Calculated properties

With ωB97M-V//r2SCAN+rVV10, we obtain for the reaction O-H* + Zr(NEtMe)4 → O-Zr(NEtMe)3* + HNEtMe (first ligand exchange) on amorphous Ta2O5 with 4.7 OH per nm² (1.27 nm² cell) (remark: not checked against measurements; one patch of a glass that a learned potential made) a reaction energy ΔE, separated reactants → separated products of -1.79 eV, an E(separated products, best site found) − E(separated reactants) of -2.35 eV, a product-complex energy relative to the separated reactants (products adsorbed, not yet desorbed) of -2.96 eV and an E_des (product) of 1.16 eV.
Calculations on the elementary step AlH(CH3)Cl* + * → AlHCl* + CH3* on Al-terminated Ni2Al3(10-11) with RPBE//rev-vdW-DF2 (remark: this method puts whole depositions too far uphill) yield a reaction energy with each species adsorbed separately of -0.01 eV.
Calculations on the reaction O-H* + SiH(NMe2)3 → O-SiH(NMe2)2* + HNMe2 (first ligand exchange) on hydroxylated monoclinic-phase HfO2(-111) at 2.3 terminal plus 2.3 bridging OH per nm² (slab area 1.31 nm² per cell) with HSE06-D3(BJ)//r2SCAN+rVV10 (remark: not checked against measurements; other bonds change too) yield an overall reaction energy ΔE (isolated reactants → isolated products) of -1.33 eV.
Calculations on Hf(N(CH3)2)* + H* → Hf* + HN(CH3)2* on Hf/N-terminated HfN(100) with RPBE//rev-vdW-DF2 (remark: this method puts whole depositions too far uphill) yield a reaction energy with each species adsorbed separately of 1.31 eV.
With r2SCAN+rVV10//rev-vdW-DF2, we obtain for the elementary step hfac* + H2O* → H(hfac)* + OH* over Ir(100) (Hhfac: hexafluoroacetylacetone (enol), hfac: hexafluoroacetylacetonate) (remark: not checked against measurements) a reaction energy with each species adsorbed separately of -0.37 eV.
Calculations on the reaction SiMe3(NMe2) → SiMe3* + NMe2* (dissociative adsorption) on pristine Rh(111) surface (periodic surface cell, 0.99 nm²) with r2SCAN+rVV10 (remark: not checked against measurements; r2SCAN+rVV10's magnetism here may be an artefact) yield an energy change from the separated reactants to the product, at the best site located of -1.93 eV.
With RPBE//rev-vdW-DF2, we obtain for CCO* → CO* + C* on O/Mo(321) (O precoverage = 18.9 nm⁻²) (cell cross-section 1.11 nm^2) (remark: not checked against measurements; the surface itself rearranges; the layer rearranges into a lower form than its reference; an adsorbed state may be short-lived; the layer rearranges into a higher form than its reference, and a lower one may exist; the layer has a lower arrangement that the search missed; may include a further rebuilding of the surface) a reaction energy with each species adsorbed separately of -3.53 eV.
With HSE06-D3(BJ)//r2SCAN+rVV10, we obtain for the ligand transfer F* + ZrCl4 → Cl* + ZrFCl3, which hands Cl to a top Zn atom (originally bonded to 4 F and 1 O) on (10-10) surface of fluorinated wurtzite-type ZnO, 11.9 F atoms/nm² (1.34 nm^2 surface supercell) (remark: not checked against measurements; the surface is metastable, as it has a lower form) an overall reaction energy, separated reactants to separated products of -0.82 eV, a final-state energy before desorption, relative to the separated reactants of -2.36 eV and a reaction energy of the product desorption step of 1.53 eV.